With r2SCAN, we obtain for SD-Li₂PO₂N an energy separation between the two highest valence bands of 0.00 eV.
Calculations on Cd₂TeO₅ in C2/c, No. 15 with r2SCAN yield an energy separation between the two highest valence bands of 0.16 eV.
With r2SCAN, we obtain for AgSb(PO4)2 in P-3 an energy separation between the two highest valence bands of 0.00 eV.
With r²SCAN+rVV10, we obtain for Cs₃Tl₃CdCl₈ in R3̄m, No. 166 an energy separation between the two highest valence bands of 0.00 eV.
Calculations on AlAsTe in Pca2₁, No. 29 with r2SCAN yield an energy separation between the two highest valence bands of 0.00 eV.
With r²SCAN+rVV10, we obtain for Cs₂AgP in Cmcm, No. 63 an energy separation between the two highest valence bands of 0.51 eV.
With r2SCAN, we obtain for Cs₄K₃NaF₈ in R3̄m, No. 166 an energy separation between the two highest valence bands of 0.00 eV.
With r²SCAN+rVV10, we obtain for CsCdInCl₆ in P312, No. 149 an energy separation between the two highest valence bands of 0.00 eV.
Calculations on C₁₂H₆N₁₈ORb₂ in C2/c, No. 15 with r²SCAN+rVV10 yield an energy separation between the two highest valence bands of 0.00 eV.
With r2SCAN, we obtain for LiAcOTe in P4/nmm, No. 129 an energy separation between the two highest valence bands of 0.00 eV.
Calculations on LaAgTiO₄ in P4/nmm, No. 129 with r2SCAN yield an energy separation between the two highest valence bands of 0.00 eV.
Calculations on CdAl₂SeS₃ in P1, No. 1 with r2SCAN yield an energy separation between the two highest valence bands of 0.15 eV.